At the HSE06 level, a (11-20) slab of ZnCd4S4Se [R3m] (4.1 Å thick film) shows a specific surface energy of 0.3 J/m².
At the MACE-MPA-0 (machine-learned potential) level, a (11-20) slab of PtU [R-3m] (8.5 Å thick film) shows a specific surface energy of 1.5 J/m².
At the r2SCAN+SOC level, the (100) surface of CsLiCdTe2 [I-4m2] (9.2 Å film) (remark: doubtful: it includes the strain energy of another functional's geometry) shows a specific surface energy of 0.3 J/m².
At the HSE06 level, a (110) slab of MnTi2Zr [P4/mmm] (4.2 Å thick film) (remark: doubtful: it includes the strain energy of another functional's geometry) shows a specific surface energy of 2.0 J/m².
According to PET-OMat-S (machine-learned potential), the (001) surface of CaNi4Sn6 [I-42m] (4.7 Å film) has a specific surface energy of 0.7 J/m².
At the r2SCAN+SOC level, a (101) slab of RuBaP [P4/nmm] (7.4 Å thick film) (remark: doubtful: it includes the strain energy of another functional's geometry) shows a specific surface energy of 0.9 J/m².
According to PET-OMat-S (machine-learned potential), a (110) slab of AlZnCuPd [F-43m] (4.2 Å thick film) has a specific surface energy of 1.1 J/m².
At the rVV10 level, a (010) slab of CoUGe [Pnma] (8.7 Å thick film) (remark: doubtful: it includes the strain energy of another functional's geometry) shows a specific surface energy of 1.5 J/m².
According to r2SCAN+SOC, a (100) slab of AgMoZr6 [C2/m] (11.6 Å thick film) (remark: doubtful: it includes the strain energy of another functional's geometry) has a specific surface energy of 1.6 J/m².
At the r²SCAN level, a (100) slab of BaNa2SiSe4 [I-42m] (3.7 Å thick film) shows a specific surface energy of 0.4 J/m².
At the PET-MAD-S 1.6 (machine-learned potential) level, a (110) slab of AlRu2Sc3 [P4/mmm] (9.1 Å thick film) shows a specific surface energy of 1.9 J/m².
At the r²SCAN level, a (11-20) slab of CdK2Cs2P2 [R-3m] (5.8 Å thick film) shows a specific surface energy of 0.2 J/m².